extra In atom at an interstitial site near the amorphous HfO2/amorphous In3GaZn2O8 interface, 5.3 Å into the amorphous HfO2 from interface 1, bonded to 6 O at charge +3, bonded to 1 Hf + 4 O at charge +1, Fermi level at the VBM of amorphous In3GaZn2O8, against tetragonal In by HSE06 hybrid DFT (remark: one site in one model; includes a wider rearrangement of the stack; the defect moves or rebonds away from this site; not converged with the cell's size; its depth differs with its charge; a hybrid's energy for a metal is a doubtful reference; not checked against measurements) → formation energy of the defect with charge q = +3 -3.78 eV
amorphous InZnO_x (In/Zn = 1/2), Zn atom (bonded to 4 O; 2.73 Å from the defect) at an O vacancy (charge +2; the missing O was bonded to 2 In and 2 Zn; nearest metals In at 2.4 Å, Zn at 2.5 Å, Zn at 2.7 Å, In at 2.8 Å and Zn at 2.9 Å) by r2SCAN meta-GGA (remark: not checked against measurements; a learned potential made the glass; includes a lasting rearrangement of the glass; without the cell's charged background, about 0.2 eV higher per unit of positive charge; with the core hole its sign may differ) → initial-state contribution to the Zn 1s binding energy shift from the average over Zn atoms in the defect-free film 0.39 eV, defect-induced initial-state shift in the Zn 1s binding energy of the same atom -0.14 eV
corundum (aluminum(III) oxide), Ca–Ge defect pair (Ca_Al–Ge_Al), charge +1, spin 1/2, about C1 symmetry, nucleus: Al with 6 O at 1.80 to 2.01 Å, 1.99 Å from the atom with the most spin by HSE06 hybrid DFT (remark: the isotropic part lacks core polarization) → isotropic hyperfine parameter a for ²⁷Al -15.3 MHz, ²⁷Al dipolar hyperfine coupling b (A∥ = a_iso + 2b) 0.57 MHz
(21-31) twin-matrix interface in HCP titanium by r²SCAN + Landauer transport (remark: this method missed its lab check; may depend on the cell's size) → spin-up channel area-specific resistance 6.63 fΩ m², AR_↓ 6.96 fΩ m²
a CuInP2S6-type monolayer of AgBiP2Se6 in its polar form, the polar form is taken with its dipole pointing up, in an applied vertical field D/ε0, positive upward, atoms held fixed, steps are vacuum above minus below, without the applied field's own drop by r²SCAN+rVV10 (remark: not checked against measurements) → ΔV at D/ε0 = -2 V/nm -1036.3 mV, ΔV at D/ε0 = -1 V/nm -478.9 mV, ΔV at D/ε0 = -0.4 V/nm -144.6 mV, ΔV at D/ε0 = 0 V/nm 78.4 mV, ΔV at D/ε0 = 0.4 V/nm 301.2 mV, ΔV at D/ε0 = 1 V/nm 635.5 mV
CoSi2 (cobalt disilicide) [No. 225], randomly distributed substitutional Sn on Si sites, Si-site fraction 4%, overall site fraction 2.9/100 by DFT (PBEsol) → electronic density of states at the Fermi energy, N(EF) 0.33 states/(eV atom)
interstitial O in amorphous In-Ga-Zn oxide (In:Ga:Zn = 2:1:2), mean over sites by HISS (remark: a learned potential made the glass; not checked against measurements; it may sooner change its charge at most sites; a lower hop is often missed) → lowest single-hop barrier (charge 0, the O-O bond passes to another pair of O) 1.74 eV
amorphous In-Zn oxide (In:Zn = 1:1), O atom (bonded to 2 In and 2 Zn; 3.18 Å from the defect) at interstitial H (charge -1; as H on metal; nearest metals Zn at 1.6 Å, Zn at 1.7 Å, In at 3.3 Å, Zn at 3.5 Å and In at 3.6 Å) by r2SCAN meta-GGA (remark: such values missed their lab check; a learned potential made the glass; usually not the lowest form at this charge) → NQCC C_Q for ¹⁷O 1.32 MHz, electric-field-gradient (EFG) asymmetry η 0.83
NH2NH adsorbed on Ru(0001) precovered with 5.9 CH3 per nm², 1.02 nm² cell by rev-vdW-DF2 (remark: this method missed its lab check on clean surfaces) → ΔE_form (ref. NH3(g) and H2(g)) 0.60 eV, change in adsorption energy relative to the clean surface (positive = weaker binding) 0.56 eV
gas-phase protolysis Nb((CH3)3CN)(N(CH3)2)3 + (CH3)3CNH2 → Nb((CH3)3CNH)((CH3)3CN)(N(CH3)2)2 + HN(CH3)2 by transition-state theory with Eckart tunneling on PBE0-D3(BJ)//ωB97X-D3(BJ) (remark: the same calculation in ωB97M-V missed its lab check on rates) → log10 rate constant (cm3 molecule-1 s-1, 100 °C, high-P limit) -18.0, log10 rate constant (cm3 molecule-1 s-1, 200 °C, high-P limit) -17.7, log10 rate constant (cm3 molecule-1 s-1, 300 °C, high-P limit) -17.5, log10 rate constant (cm3 molecule-1 s-1, 400 °C, high-P limit) -17.3
wurtzite AlN [P63mc], Y on Al's site next to Zn on Al's site, charge +1, spin 1, about C1 symmetry, nucleus: N with 2 Al at 1.87 to 1.93 Å, 1 Zn at 1.96 Å and 1 Y at 2.18 Å, with the most spin by HSE06 hybrid DFT → ¹⁴N HFC principal value Aii (lowest in magnitude) -1.31 MHz, intermediate-magnitude principal value of the ¹⁴N hyperfine tensor -3.60 MHz, principal ¹⁴N hyperfine coupling constant of largest magnitude 41.6 MHz, core spin-polarisation contribution to the ¹⁴N Fermi contact term -15.8 MHz
hydrolysis of the Zr–O bond in the ZrO2 cluster model Zr(OH)3-OZr(OH)3 by H2O in aqueous solution, model with 4 extra explicit waters, bond hydrolysis in pure water by r²SCAN-D4/SMD//B3LYP-D4 (remark: this method missed its lab check; the change with temperature is unreliable; the metal has fewer neighbors than in many solids, so may react far more easily than its film; the metal may hold too few waters; ωB97M-V's barriers on metals are below measured ones; forms with a further bridge, which can be much lower, were left out) → log10(k_Eyring/s⁻¹) per bond at 80 °C in pure water 6.1, log10(k_Eyring/s⁻¹) per bond at 160 °C in pure water 7.3
InGaZnO4 [P2/m], Mg on Zn's site next to W on In's site, Ga and Zn ordered in rows, charge +1, spin 1, on the In site with 6 O at a mean 2.19 Å, about C1 symmetry, nucleus: W with 6 O at 2.02 to 2.12 Å, part of the defect and with the most spin by PBEsol on HSE06 geometries (remark: transition-metal guests' couplings missed their lab check; sensitive to the k-mesh; rough, as it's sensitive to the k-mesh; the orbital term is left out, and may be large; the isotropic part lacks core polarization) → axial hyperfine parameter b for ¹⁸³W (with A∥ = a + 2b) 15.4 MHz
gas-phase ligand exchange CuI + Al(N(CH3)2)3 → Cu(N(CH3)2) + Al(N(CH3)2)2I by collision-limit rate theory on r²SCAN-D4//ωB97X-D3(BJ) (remark: not checked against measurements; no saddle was found, and the real rate may be far lower; the pair may be trapped as a complex) → log10 of an upper limit on the rate constant (cm³ molecule⁻¹ s⁻¹) at 100 °C in the high-pressure limit -22.1, log10 of an upper limit on the rate constant (cm³ molecule⁻¹ s⁻¹) at 200 °C in the high-pressure limit -19.0, log10 of an upper limit on the rate constant (cm³ molecule⁻¹ s⁻¹) at 300 °C in the high-pressure limit -17.0, log10 of an upper limit on the rate constant (cm³ molecule⁻¹ s⁻¹) at 400 °C in the high-pressure limit -15.6
substitutional Ga on the W site in amorphous W50Si20N30, site average by PBEsol on r²SCAN geometries (remark: not checked against measurements; a learned potential made the glass; the glass settled further at some sites) → substitution energy with bulk Ga and bulk W as reference states 0.99 eV
amorphous In-Ga-Zn oxide (In:Ga:Zn = 2:1:3), In atom (bonded to 6 O at 2.13 to 2.36 Å), defect-free, quenched sample 3 by r2SCAN meta-GGA (remark: such values missed their lab check, which had only other elements; a learned potential made the glass; the sign means little, as η is near 1) → ¹¹⁵In NQCC (C_Q) 116 MHz, electric-field-gradient (EFG) asymmetry η 0.97
antipolar Pbca Hf0.5Zr0.5O2 co-doped with 3.12% La on the cation sublattice and 1.56% F on the anion sublattice, stress-free, Zr16Hf15LaO63F SQS supercell, one configuration by DFT-LDA (remark: not checked against measurements) → ΔE relative to the polar Pca2_1 phase -14.9 meV per formula unit
4-atom rhodium cluster on the α-cristobalite SiO2(101) surface functionalized with 4.9 NH2 groups per nm², before reaction with the surface by HSE06+D3(BJ)//r²SCAN+rVV10 (remark: the same calculation in r2SCAN+rVV10 missed its lab check; may include a change of the surface itself; rests on an intact structure that is metastable against reacting with the surface; the program warned about an electronic state; the surface is metastable, as it has a lower form; the flat form isn't level) → total energy difference, heaped or upright configuration minus flat-lying configuration -0.57 eV
adsorbate-free hexagonal-phase La2O3(0001), ordered monolayer of the alcohol C10H5F17O (R-OH → RO* + H*, R = 1H,1H,2H,2H-perfluorodecyl, H* on a surface anion), Γ = 2.49 molecules nm⁻², 1/cell by optB88-vdW on rev-vdW-DF2 geometries (remark: not checked against measurements; includes a rearrangement of the surface) → per-molecule reaction energy ΔEr (from the uncoated surface and gaseous reactant, ΔEr < 0 favorable) -2.06 eV
4H-carborundum, C–O defect pair (C_Si–O_C), 4H polytype, charge +1, spin 1/2, on the hexagonal site of C and the quasi-cubic site of Si, about Cs symmetry, nucleus: Si with 4 C at 1.88 to 1.93 Å, 3.04 Å from the atom with the most spin, mean of 2 alike by DD-PBE0 on HSE06 geometries → ∫(ρ↑ − ρ↓) dV over the atom's Voronoi cell 0.017 electrons
Ni3Si (trinickel silicide) [No. 221], Re dissolved, element-rich limits at μi = μi(pure element) or where a vacancy formation energy reaches zero, other compounds neglected by r2SCAN meta-GGA (remark: this method missed its lab check) → equilibrium activation energy Q for diffusion via Ni vacancies in the Ni-rich limit, measured from its lowest-energy site 3.56 eV, equilibrium activation energy for diffusion by the Ni vacancy mechanism, relative to its most stable site (Si-rich limit) 2.00 eV
amorphous InZnO_x (In/Zn = 5/1), O atom (bonded to 4 In; 3.28 Å from the defect) at interstitial H (charge +1; as a hydroxyl; nearest metals In at 2.7 Å, Zn at 2.7 Å, In at 2.8 Å, In at 2.9 Å and In at 3.2 Å) by LAK on r²SCAN geometries (remark: such values missed their lab check; a learned potential made the glass; includes a lasting rearrangement of the glass) → NQCC C_Q for ¹⁷O -2.11 MHz
O adatom on bare TaC(100) by r²SCAN+rVV10 → shortest interatomic distance to Ta at the equilibrium adsorption site (lowest in energy) 1.73 Å, had at the global-minimum site (zero at the clean surface's outermost atom) 2.17 Å, net atomic charge from Bader analysis at the most stable site -0.98 e, unsigned Hirshfeld spin moment of the adatom in its ground-state adsorption site 0.00 μ_B
isolated Rh atom adsorbed at the B-type ledge of Hf(0001) (triangular microfacet geometry) by DFT (PBEsol) (remark: the same calculation in r2SCAN+rVV10 missed its lab check on barriers) → upper-terrace surface diffusion activation energy, hop mechanism 0.323 eV, step-edge diffusion barrier (hopping along the step's foot) 0.096 eV, Ea for step descent by hopping (initial state at the upper step edge) 1.740 eV, step-edge (Ehrlich–Schwoebel) barrier for interlayer hopping, descent saddle minus terrace saddle 1.328 eV, exchange barrier for interlayer transport down the step, measured from the upper-edge site 0.559 eV, step-edge (Ehrlich–Schwoebel) barrier for interlayer exchange, descent saddle minus terrace saddle 0.147 eV